First-principles data

formula & space group & case & theory & remark & result & experiment \\
\hline
Ge & Fd3̄m & compressed along the [110] axis, cell otherwise free to relax & HSE06 on r2SCAN geometries & on a coarse k-mesh that may miss the band edges & energy gap E_g at the strain of maximum r2SCAN stress 0.00 eV & - \\
GaAs (gallium arsenide) & F4̄3m & ordered alloy formed by replacing 1 out of every 8 Ga atoms with C, Ga₇CAs₈ (F4̄3m), uncharged cell, stretched in the [111] direction with all other strains free to relax & HSE06 on r2SCAN geometries & the structure may change to another form before the highest stress; on a coarse k-mesh that may miss the band edges & band gap at the r2SCAN peak stress (highest occupied to lowest unoccupied level, zero if the solute adds carriers) 0.00 eV & - \\
Si & Fd3̄m & isotropic in-plane tensile strain, (111) orientation, out-of-plane lattice spacing optimized & HSE06 on r2SCAN geometries & on a coarse k-mesh that may miss the band edges & energy gap E_g at the strain of maximum r2SCAN stress 0.00 eV & - \\
GaN (gallium nitride) & P6₃mc & WZ, isotropic in-plane tensile strain in (101̄0), out-of-plane σ_zz = 0 & HSE06 on r2SCAN geometries & past the first instability in r2SCAN; on a coarse k-mesh that may miss the band edges & energy gap E_g at the strain of maximum r2SCAN stress 0.73 eV & - \\
free-standing monolayer BiOCl & - & - & HSE06 & - & calculated E_g 3.77 eV & - \\
WSe₂ (tungsten selenide) & P6₃/mmc & brittle cleavage parallel to the (0001) crystallographic plane, 2H polytype, cleavage across the 3.25 Å gap between adjacent Se planes & r2SCAN+rVV10 & on a k-mesh that may miss the band edges & calculated bandgap at a rigid opening displacement of 0.15 Å 1.15 eV; calculated bandgap at a rigid opening displacement of 0.3 Å 1.16 eV; calculated bandgap at a rigid opening displacement of 0.45 Å 1.18 eV; calculated bandgap at a rigid opening displacement of 0.6 Å 1.19 eV; calculated bandgap at a rigid opening displacement of 0.7 Å 1.19 eV; calculated bandgap at a rigid opening displacement of 0.8 Å 1.20 eV & - \\
Σ29 (423)[11-2] symmetric tilt grain boundary in diamond-cubic C & - & - & r2SCAN & from thin grains and few k-points, so it can be tenths of an eV off & calculated E_g 4.59 eV & - \\
Σ9 (221)[1-10] symmetric tilt grain boundary in rock-salt MgO & - & - & HSE06 & from thin grains and few k-points, so it can be tenths of an eV off & calculated E_g 4.44 eV; position of the highest occupied level relative to the bulk valence band edge 0.70 eV; lowest unoccupied level with respect to the bulk conduction band bottom -1.39 eV & - \\
Si3N4 & P63/m & β-Si3N4-type structure & r2SCAN & on a k-mesh that may miss the band edges & calculated E_g 4.99 eV & Si3N4 (amorphous): band gap 5.0 eV (298 K) \\
InP (indium phosphide) & F4̄3m & ordered alloy formed by replacing 1 out of every 8 In atoms with C, charge-neutral In₇CP₈ cell with F4̄3m symmetry, sheared on the (111) plane in the [112̄] direction, remaining stresses relaxed to zero & HSE06 on r2SCAN geometries & on a coarse k-mesh that may miss the band edges & band gap at the r2SCAN peak stress (highest occupied to lowest unoccupied level, zero if the solute adds carriers) 0.00 eV & - \\
AlN (aluminum nitride) & P6₃mc & ordered alloy formed by replacing 1 out of every 8 N atoms with As, B4 parent lattice, cell formula Al₈N₇As, cell symmetry P3m1, total charge 0, tensile axis [0001], uniaxial stress conditions & HSE06 on r2SCAN geometries & on a coarse k-mesh that may miss the band edges & band gap at the r2SCAN peak stress (highest occupied to lowest unoccupied level, zero if the solute adds carriers) 1.95 eV & - \\
La₂O₃ (lanthanum oxide) & P3̄m1 & A-type structure, in shear on (11-20) along [0001], other stresses relaxed & r2SCAN & the indices depend on the axes' setting, which may be turned 180° about c from the usual one; on a coarse k-mesh that may miss the band edges & energy gap E_g at the strain of maximum r2SCAN stress 3.60 eV & - \\
SiC & P6₃mc & 4H structure, (0001) plane under equal biaxial tensile strain, unconstrained out of plane & r2SCAN & on a k-mesh that may miss the band edges & calculated E_g (ε_biaxial = 22%) 0.28 eV; calculated E_g (ε_biaxial = 24%) 0.00 eV; calculated E_g (ε_biaxial = 26%) 0.00 eV & - \\
free-standing monolayer PdSe2 (pentagonal) & - & - & G₀W₀@r2SCAN & - & calculated E_g 2.54 eV & - \\
SrTiO3 & Pm-3m & cubic perovskite structure, in tension along [111], other stresses relaxed & HSE06 on r2SCAN geometries & in r2SCAN the structure is unstable, or nearly so, even before it's strained; on a coarse k-mesh that may miss the band edges & energy gap E_g at the strain of maximum r2SCAN stress 0.43 eV & - \\
CdTe (cadmium telluride) & F4̄3m & brittle cleavage parallel to the (110) crystallographic plane, both surfaces Cd–Te terminated, initial interplanar distance 2.32 Å at the cleavage plane & r2SCAN & on a k-mesh that may miss the band edges & calculated bandgap at a rigid opening displacement of 1.4 Å 0.99 eV; calculated bandgap at a rigid opening displacement of 1.9 Å 0.99 eV; calculated bandgap at a rigid opening displacement of 2.6 Å 1.02 eV; calculated bandgap at a rigid opening displacement of 3.6 Å 1.07 eV & - \\
free-standing monolayer MoSSe (Janus 2H) & - & - & G₀W₀@r2SCAN & - & calculated E_g 2.33 eV & - \\
SiO₂ & P3₁21 & α-quartz phase, sheared on the (101̄1) plane in the [1̄21̄0] direction, remaining stresses relaxed to zero & HSE06 on r2SCAN geometries & the indices depend on the axes' setting, which may be turned 180° about c from the usual one; on a coarse k-mesh that may miss the band edges & energy gap E_g at the strain of maximum r2SCAN stress 5.85 eV & - \\
Al₂O₃ (aluminum oxide) & R3̄c & corundum-type, [21̄1̄3] tensile loading, remaining stresses kept at zero & HSE06 on r2SCAN geometries & on a coarse k-mesh that may miss the band edges & energy gap E_g at the strain of maximum r2SCAN stress 6.94 eV & - \\
the (-301) twin boundary in monoclinic HfO2 & - & - & PBEsol & from thin grains and few k-points, so it can be tenths of an eV off; the two grains' band edges are offset, which narrows the gap; a lower structure may exist & calculated E_g 3.62 eV & - \\